Calculated properties

With HSE06 on r2SCAN geometries, we obtain for an O atom (bonded to 3 In and 1 Ga; 3.67 Å from the defect) at an O vacancy holding one H (charge +1; as H on metal; the missing O was bonded to 4 In; nearest metals In at 2.2 Å, In at 2.2 Å, In at 2.4 Å, In at 2.6 Å and In at 3.6 Å) in amorphous InGaO_x (In/Ga = 2/1) (remark: such values missed their lab check; a learned potential made the glass) a C_Q (e²qQ/h) of ¹⁷O of -1.37 MHz.
With r2SCAN+rVV10, we obtain for the reaction Si-F + H2S → Si-SH + HF of one molecule with one Si-F bond in Si36F8O68 model of FSG (SiOF) containing 7 atom % F (attack at a single representative 1.58 Å bond, on a four-coordinate Si with F at 1.58 Å and O at 1.60, 1.60 and 1.62 Å, departing F bound to 1 Si) (remark: barely checked against measurements; the glass is a bond-switching model; probably about 0.2 eV too low, to judge by coupled cluster on molecules) a reaction barrier measured from the free molecule and the empty glass of 1.71 eV and an ETS − E(lowest state of the molecule beside the bond) of 2.20 eV.
With harmonic transition-state theory on r2SCAN+rVV10//rev-vdW-DF2, we obtain for the 2,3-dimethylbutadiene (dmbd) ligand-loss step Ru(dmbd)(CO)3* → Ru(CO)3* + dmbd* on Ru(0001) precovered with 3.8 CO per nm² (1.59 nm² cell, dmbd: 2,3-dimethylbutadiene) (remark: the same calculation in rev-vdW-DF2 missed its lab check on clean surfaces' barriers; a ligand is bound by another atom than usual; an adsorbed state may be short-lived; the barrier may be far too high, as the top wasn't joined to the reactant; no saddle, as the path falls straight to the products; may be too fast, as any rise to the separated fragments isn't counted) a log10(kf/s⁻¹) at 200 °C of 5.6, a log10(kf/s⁻¹) at 300 °C of 7.0 and a log10(kf/s⁻¹) at 400 °C of 8.0.
With r²SCAN, we obtain for 4H-SiC (P63mc) with O on 6.25% of the Si sites (3.0×10²¹ cm⁻³) (periodic array of neutral dopants, site beside 4 C (quasi-cubic), at the undoped r2SCAN lattice, site symmetry m, no spin-orbit coupling) (remark: not checked against measurements; the structure may be peculiar to so small a cell; another form is close in energy, and other methods may prefer it; the valence band edge is ill-defined) an energy shift upon doping of the lowest component of the split valence band maximum of -0.399 eV, a lowest-sublevel spectral weight of the split valence band edge Ev of 13 %, a doping-induced shift of the second-lowest VBM-derived level of -0.327 eV, a VBM spectral weight (second split component from the bottom) of 9 %, a doping-induced shift of the third-lowest level into which the valence band edge splits of -0.001 eV and a spectral weight of the third-lowest split valence-band-edge level of 30 %.
With DD-r2SCAN, we obtain for a vacancy of In next to a vacancy of O in bixbyite In2O3 (Ia-3) (on the In site with 6 O neighbours at a mean 2.19 Å, net spin 1 μB at charge +2 and 0 μB at charge +1) (remark: one charge is never the lowest (negative U); such values missed their lab check) a vertical excitation energy from the defect level to the CBM, initial charge state +1 of 2.94 eV.
Calculations on a Ga atom (bonded to 4 O and 1 H; to 4 O without the defect; 1.76 Å from the defect) at an O vacancy with one H 2.8 Å away (charge -1; as H on metal; the missing O was bonded to 2 Ga and 1 Zn; the metals nearest to the vacant site are Ga at 1.5 Å, Ga at 1.5 Å, Zn at 2.6 Å, Ga at 3.5 Å and Zn at 3.5 Å) in amorphous GaZnO_x (Ga/Zn = 2/1) with r²SCAN (remark: such values missed their lab check; a learned potential made the glass; metals trap two of the electrons) yield a gallium-71 quadrupolar coupling C_Q of 17.1 MHz and an electric-field-gradient (EFG) asymmetry η of 0.30.
With ωB97X-D3(BJ), we obtain for the OAT transition state for NiCl2 + N2O giving NiOCl2 + N2 in the gas phase (quintet path) a d(N–O) of the breaking bond of 1.39 angstrom, a Mayer bond order for the N-O bond being cleaved of 0.95, a bond-forming Ni···O distance of 2.05 angstrom and a Mayer's bond order for the nascent nickel-oxygen bond of 0.37.
With PBEsol on r2SCAN geometries, we obtain for Cu diffusion via vacancies in RhSi (rhodium silicide) (Pnma, No. 62) (substitutional on the Si site, paired with a Si vacancy, b < a < c setting) (remark: not checked against measurements) an Eb(solute–vacancy), with Eb > 0 for attraction of 0.10 eV.